First-principles data

r²SCAN predicts that InGaAlP3 (Cm) has a hole conductivity effective mass (directional harmonic mean) of 0.291 m₀.

GGA-PBEsol predicts that ordered ZnSe0.25Te0.75 (R3m) has a hole conductivity effective mass (directional harmonic mean) of 0.187 m₀.

PBE+D3(BJ) predicts that WMo3S4Se4 (P3m1) (+1% equibiaxial strain in (0001)) has a hole conductivity effective mass (directional harmonic mean) of 0.829 m₀, an energy relative to the unstrained structure of 2.690 meV atom⁻¹ and a half-trace of the in-plane stress tensor (compression negative) of 2.458 GPa.

PBE+D3(BJ) predicts that ordered Si0.5Ge2.5N4 (Pm) (-3% biaxial strain parallel to (010), zero out-of-plane strain) has a hole conductivity effective mass (directional harmonic mean) of 1.627 m₀.

GGA-PBEsol predicts that Li2TaNbO6 (Amm2) (+1.5% equibiaxial strain in (100)) has a hole conductivity effective mass (directional harmonic mean) of 3.481 m₀.

GGA-PBE gives ordered Sn0.25Si0.75O2 (Fmm2) (remark: doubtful) a hole conductivity effective mass (directional harmonic mean) of 2.020 m₀.

GGA-PBEsol predicts that Pb2SbNbO6 (Amm2) has a hole conductivity effective mass (directional harmonic mean) of 0.470 m₀.

GGA-PBE predicts that ordered Mg0.5Zn0.5Te (P3m1) has a hole conductivity effective mass (directional harmonic mean) of 0.291 m₀.

LAK gives Mg2P2O7 (C2/m) (using the Mg2As2O7 cell parameters) a hole conductivity effective mass (directional harmonic mean) of 2.613 m₀.

DFT-LDA gives T2-MgAl2C2 (-2.4% equibiaxial strain in (11-20)) (remark: doubtful) a hole conductivity effective mass (directional harmonic mean) of 0.632 m₀.

GLLB-SC gives Li9P2N (R-3m) (-3% equibiaxial strain in (10-10)) a hole conductivity effective mass (directional harmonic mean) of 1.130 m₀.

DFT-LDA gives PtBrCl (Cc) a hole conductivity effective mass (directional harmonic mean) of 1.668 m₀.

r²SCAN gives Ta3NbN4O4 (Cm) (remark: doubtful) a hole conductivity effective mass (directional harmonic mean) of 1.208 m₀.

optB88-vdW predicts that rutile-type ZnF2 (ε = +1.6% along [100], all other strain components zero) (remark: doubtful) has a hole conductivity effective mass (directional harmonic mean) of 3.181 m₀.

DFT-LDA predicts that SnPtS4 (P3m1) (+1.6% equibiaxial strain in (0001)) (remark: doubtful) has a hole conductivity effective mass (directional harmonic mean) of 1.037 m₀.

GGA-PBEsol gives GeSi2O6 (C222) (remark: doubtful) a hole conductivity effective mass (directional harmonic mean) of 3.042 m₀.

DFT-LDA predicts that SnO2 (P213) (remark: doubtful) has a hole conductivity effective mass (directional harmonic mean) of 8.902 m₀.

LAK predicts that ordered Mg0.5Zn0.5Cl2 (P-4m2) (remark: doubtful) has a hole conductivity effective mass (directional harmonic mean) of 1.768 m₀.

GLLB-SC predicts that Ba4HfZr3O12 (Im-3m) (remark: doubtful) has a hole conductivity effective mass (directional harmonic mean) of 2.081 m₀.

rev-vdW-DF2 gives MgGe3O4 (P4mm) a hole conductivity effective mass (directional harmonic mean) of 1.281 m₀.

GGA-PBEsol gives Y2ScGaN4 (Cm) a hole conductivity effective mass (directional harmonic mean) of 0.588 m₀.

GGA-PBEsol predicts that antifluorite Li2Te (at p = 1.5 GPa) has a hole conductivity effective mass (directional harmonic mean) of 0.434 m₀.

GLLB-SC gives ScAl4BN6 (P3m1) a hole conductivity effective mass (directional harmonic mean) of 0.969 m₀.

GGA-PBE predicts that Cu2InGaO4 (P-3m1) (at 3 GPa) (remark: doubtful) has a hole conductivity effective mass (directional harmonic mean) of 3.140 m₀.